Simulation summary

According to CCSD(T)//ωB97X-D3(BJ), the gas-phase dissociative electron attachment e⁻ + CuCl → Cu⁻ + Cl (remark: not checked against measurements) has a thermochemical threshold energy at 0 K of 2.51 eV.

At the scalar-relativistic r2SCAN level, a neutral Ar atom interacting with a neutral Rb atom in vacuum (lowest electronic state found, classical scattering by the repulsive part of the potential, Rb striking Ar at rest, by laboratory energy) (remark: not checked against measurements) shows a nuclear stopping cross section (at 314 eV) of 618 eV Å², a nuclear stopping cross section (at 942 eV) of 1040 eV Å², a nuclear stopping cross section (at 3139 eV) of 1630 eV Å² and a nuclear stopping cross section (at 9418 eV) of 2330 eV Å².

At the transition-state theory on r2SCAN+rVV10 level, the reaction Si-H + CH3OH → Si-OCH3 + H2 of one molecule with one Si-H bond in non-crystalline SiCN hydrogenated to 39 at.% H (cell formula Si36N22C28H54) (at one 1.5 Å bond picked for a low transition state, with the attacked Si bonded to 2 H, 1 N and 1 C, and the leaving H to 1 Si) (remark: not checked against measurements; the glass is a bond-switching model; no tunnelling or back reaction) shows a log10 of the prefactor in s⁻¹ (including the zero-point term, 900 °C) of 11.2.

At the HSE06 on r2SCAN geometries level, a Zn atom (bonded to 4 O; 3.75 Å from the defect) at an O vacancy (charge 0; the missing O was bonded to 1 In, 1 Ga and 1 Zn; nearest metals Zn at 1.7 Å, In at 1.8 Å, Ga at 2.4 Å, Zn at 2.9 Å and In at 3.2 Å) in amorphous InGaZnO_x (In/Ga/Zn molar ratio 2/1/2) (remark: such values missed their lab check; a learned potential made the glass) shows a quadrupole coupling C_Q of ⁶⁷Zn of -18.1 MHz.

At the rev-vdW-DF2//r2SCAN+rVV10 level, the reaction Ru(acac)2(CO)2 → Ru(acac)(CO)2* + acac* (Ru(acac)2(CO)2 = bis(acetylacetonato)dicarbonylruthenium) on clean Ru(0001) (1.57 nm² cell) (remark: r2SCAN+rVV10 missed its lab check on barriers; a higher saddle may lie on the way; crowded by its periodic images; the adsorbed molecule has a nearly broken bond) shows an activation barrier (from the adsorbed state) of 0.78 eV.

At the HSE06 (partly with r2SCAN force constants) + T-matrix and Boltzmann transport level, a substitutional arsenic impurity at the silicon site in β-SiC (charge +1, no free-carrier scattering, 1e20 defects/cm³) (remark: the same calculation in r2SCAN missed its lab check on dopants that give free carriers; the defect's scattering is probably a little low; may not be converged in the phonon mesh) shows a lattice thermal conductivity at 200 K of 405 W/(m K), a lattice thermal conductivity at 400 K of 212 W/(m K) and a lattice thermal conductivity at 600 K of 148 W/(m K).

According to HSE06 on r2SCAN geometries, a Zn atom (neighbours O at 1.89, 1.95, 1.97 and 2.08 Å; nearest metal Ga at 3.04 Å; 4.85 Å from the defect) at an O vacancy (charge +1; the missing O was bonded to 2 Ga and 2 Zn; nearest metals Ga at 1.7 Å, Zn at 2.4 Å, Zn at 2.7 Å, Ga at 2.9 Å and Zn at 3.3 Å) in amorphous Ga-Zn oxide (Ga:Zn = 1:2) (remark: not checked against measurements; a learned potential made the glass; it may ionize in a larger cell; the isotropic part lacks core polarization; this form is never the stable one in HSE06) has an isotropic ⁶⁷Zn hyperfine coupling of 11.1 MHz, a principal ⁶⁷Zn hyperfine value (smallest in size) of 10.4 MHz, a principal ⁶⁷Zn hyperfine value (middle in size) of 10.8 MHz and a principal ⁶⁷Zn hyperfine value (largest in size) of 12.1 MHz.

According to r2SCAN+rVV10//rev-vdW-DF2, Mo(cyclo[CCHCHCHCH])Cp adsorbed on Si-terminated tetragonal MoSi2(112) (remark: the same calculation in rev-vdW-DF2 missed its lab check; some starts fell apart, so it may be short-lived) has a formation energy (against Mo(s), CH4(g) and H2(g)) of 11.04 eV.